Calculated properties

arsenene monolayer contacted by Pd (100) by r2SCAN+rVV10 with HSE06 band edges (remark: this method failed a lab check: a barrier's change between two contacts, against spectra) → n-SBH 0.982 eV, p-SBH 1.122 eV
amorphous Si0.9Ba0.1O1.38N0.35 on GaN by r2SCAN with hybrid band edges (remark: a learned potential made the glass; this method failed a lab check: barrier for electrons) → band offset CBM(Si₀.₉Ba₀.₁O₁.₃₈N₀.₃₅) − CBM(GaN) 3.612 eV
ZrN on H-terminated diamond(110) by r2SCAN with HSE06 band edges (remark: this method failed its lab check) → n-SBH 3.44 eV, p-SBH 1.85 eV
ZrRu (110) [Pm-3m] contact to CaNb₂O₆ (100) [Pbcn] by r2SCAN+rVV10 with HSE06 band edges (remark: this method failed a lab check: a barrier's change between two metals on one substrate) → n-SBH 1.17 eV, p-SBH 4.11 eV
amorphous BeO on top of InAs by r2SCAN with hybrid band edges (remark: a learned potential made the glass; this method failed its lab check) → band offset CBM(BeO) − CBM(InAs) 4.703 eV, band offset VBM(InAs) − VBM(BeO) 3.396 eV
film of CoSn₂ on F-terminated diamond (111) by r2SCAN with HSE06 band edges (remark: this method failed its lab check) → n-SBH 0.81 eV, p-SBH 4.49 eV
AuSn (10-10) [P6₃/mmc] contact to CdS (110) [F-43m] by r2SCAN+rVV10 with HSE06 band edges (remark: this method failed a lab check: a barrier's change between two metals on one substrate) → n-SBH 0.41 eV, p-SBH 1.70 eV
Pt2Si on O-terminated diamond(001) by r2SCAN with HSE06 band edges (remark: this method failed its lab check) → n-SBH 3.60 eV, p-SBH 1.70 eV
film of Fe on diamond (100) by r2SCAN with HSE06 band edges (remark: this method failed its lab check) → n-SBH 4.03 eV, p-SBH 1.26 eV; vs experimental value: Fe on C (diamond): Schottky barrier for holes = 0.54 eV ((001) face, hydrogen-terminated surface, I-V)
LaMg (110) [Pm-3m] contact to ZnS (110) [F-43m] by r2SCAN+rVV10 with HSE06 band edges (remark: this method failed a lab check: a barrier's change between two metals on one substrate) → n-SBH 0.97 eV, p-SBH 2.43 eV
film of TiB₂ on 6H-SiC (000-1) by r2SCAN with HSE06 band edges (remark: this method failed its lab check) → n-SBH 0.24 eV, p-SBH 2.67 eV
P63/mmc Tm(10-11) on F-43m BN(110) by r2SCAN+rVV10 with HSE06 band edges (remark: this method failed a lab check: a barrier's change between two metals on one substrate; 4f levels left out) → n-SBH 2.64 eV, p-SBH 3.15 eV